First-principles data

rutile titanium dioxide, Cu_Ti, total spin moment of 4 μB in the +1 charge state and 3 μB in the 0 charge state by HISS (remark: the same atoms are lower as another defect; a real capture probably passes through an excited state; depends on the cell's size; the host also self-traps holes; from an extrapolated curve; such barriers missed their lab check, and real ones can be far lower) → hole capture barrier E_b (classical, CCD, initial charge state q = 0) 0.05 eV, Marcus barrier for hole capture in charge state 0 0.03 eV
Si2N2O (Cmc21), Ni on Si's site, net spin 4 μB at charge 0 and 3 μB at charge -1 by HISS (remark: the spin is unsure; from an extrapolated curve; such barriers missed their lab check, and real ones can be far lower) → hole capture barrier E_b (classical, CCD, initial charge state q = -1) 0.12 eV
hafnium oxide (Pca21, orthorhombic), In_Hf, total spin moment of 2 μB in the +1 charge state and 1 μB in the 0 charge state by HSE06 (remark: the same atoms are lower as another defect; such barriers missed their lab check, and real ones can be far lower) → hole capture barrier E_b (classical, CCD, initial charge state q = 0) 0.09 eV
monoclinic ZrO2 (P21/c), Mn on Zr's site, net spin 4 μB at charge +1 and 3 μB at charge 0 by HISS (remark: the spin is unsure; the host also self-traps holes; such barriers missed their lab check, and real ones can be far lower) → hole capture barrier E_b (classical, CCD, initial charge state q = 0) 0.00 eV, Marcus barrier for hole capture in charge state 0 0.00 eV
silicon, Pt_Si–O_i, total spin moment of 0 μB in the 0 charge state and 1 μB in the -1 charge state by HISS (remark: from an extrapolated curve; such barriers missed their lab check, and real ones can be far lower) → hole capture barrier E_b (classical, CCD, initial charge state q = -1) 1.75 eV
bixbyite In2O3 (Ia-3), Na on In's site, on the In site with 6 O neighbours at a mean 2.19 Å, net spin 1 μB at charge +1 and 0 μB at charge 0 by DD-r2SCAN (remark: the same atoms are lower as another defect; the carrier changes its orbital on the way; such barriers missed their lab check, and real ones can be far lower) → classical barrier for electron capture at charge state +1 (configuration-coordinate diagram) 0.29 eV, Marcus electron-capture barrier, q = +1 0.58 eV
ordered Hf0.5Zr0.5O2 (Pc, monoclinic), Fe_Hf, total magnetic moment 4 μB for q = +2 and 5 μB for q = +1, metastable configuration at q = +2 by HISS (remark: the same atoms are lower as another defect; may be a broken-symmetry spin state; the spin is unsure; the host also self-traps holes; such barriers missed their lab check, and real ones can be far lower) → hole capture barrier E_b (classical, CCD, initial charge state q = +1) 0.04 eV, Marcus barrier for hole capture in charge state +1 0.04 eV
alpha-alumina, Si_Al, total spin moment of 0 μB in the -1 charge state and 1 μB in the -2 charge state by HSE06 (remark: it has rearranged away from the named sites; from an extrapolated curve; such barriers missed their lab check, and real ones can be far lower) → classical barrier for electron capture at charge state -1 (configuration-coordinate diagram) 0.53 eV, Marcus electron-capture barrier, q = -1 0.45 eV
magnesium oxide, Hf_Mg, total spin moment of 0 μB in the +2 charge state and 1 μB in the +1 charge state by DD-r2SCAN (remark: the carrier changes its orbital on the way; from an extrapolated curve; such barriers missed their lab check, and real ones can be far lower) → classical barrier for electron capture at charge state +2 (configuration-coordinate diagram) 0.07 eV
aluminum nitride, B_Al–H_i, total spin moment of 0 μB in the +1 charge state and 1 μB in the 0 charge state by HSE06 (remark: one charge is never the lowest (negative U); such barriers missed their lab check, and real ones can be far lower) → classical barrier for electron capture at charge state +1 (configuration-coordinate diagram) 0.11 eV, Marcus electron-capture barrier, q = +1 0.01 eV, hole capture barrier E_b (classical, CCD, initial charge state q = 0) 1.95 eV
antiferrodistortive strontium titanate, Tc_Ti, total spin moment of 2 μB in the +1 charge state and 3 μB in the 0 charge state by r²SCAN (remark: the carrier changes its orbital on the way; depends on the cell's size; may include a distortion of the host itself; from an extrapolated curve; such barriers missed their lab check, and real ones can be far lower) → hole capture barrier E_b (classical, CCD, initial charge state q = 0) 0.04 eV
germanium, Bi_Ge–P_Ge, total spin moment of 0 μB in the +2 charge state and 1 μB in the +1 charge state by HSE06 (remark: one charge is never the lowest (negative U); the pair isn't bound at some charges; such barriers missed their lab check, and real ones can be far lower) → hole capture barrier E_b (classical, CCD, initial charge state q = +1) 0.01 eV
4H-SiC (P63mc), O on C's site next to Sc on Si's site, on the hexagonal site of C and the quasi-cubic site of Si, net spin 1 μB at charge 0 and 0 μB at charge -1 by HSE06 (remark: such barriers missed their lab check, and real ones can be far lower) → classical barrier for electron capture at charge state 0 (configuration-coordinate diagram) 0.00 eV, Marcus electron-capture barrier, q = 0 0.00 eV, hole capture barrier E_b (classical, CCD, initial charge state q = -1) 2.02 eV, Marcus barrier for hole capture in charge state -1 1.71 eV
monoclinic gallium oxide, Hf_Ga–Va_O, mean bond lengths 2.00 Å to the 6 O neighbours of the Ga site and 1.87 Å to the 3 Ga neighbours of the O site, net magnetization 1 μB at charge +2 and 0 μB at charge +1, metastable configuration of charge +2 by HISS (remark: one charge is never the lowest (negative U); the pair isn't bound at some charges; such barriers missed their lab check, and real ones can be far lower) → classical barrier for electron capture at charge state +2 (configuration-coordinate diagram) 0.42 eV, Marcus electron-capture barrier, q = +2 0.43 eV
hexagonal germanium dioxide, Va_O, total magnetic moment 1 μB for q = +1 and 0 μB for q = 0, metastable configuration at q = +1 by HISS (remark: one charge is never the lowest (negative U); such barriers missed their lab check, and real ones can be far lower) → classical barrier for electron capture at charge state +1 (configuration-coordinate diagram) 1.14 eV, Marcus electron-capture barrier, q = +1 1.65 eV, hole capture barrier E_b (classical, CCD, initial charge state q = 0) 0.04 eV, Marcus barrier for hole capture in charge state 0 0.00 eV
zinc-blende GaAs (F-43m), O on As's site next to a vacancy of Ga, net spin 1 μB at charge -1 and 0 μB at charge -2 by HSE06 (remark: such barriers missed their lab check, and real ones can be far lower) → classical barrier for electron capture at charge state -1 (configuration-coordinate diagram) 0.30 eV, Marcus electron-capture barrier, q = -1 0.60 eV, Marcus barrier for hole capture in charge state -2 0.13 eV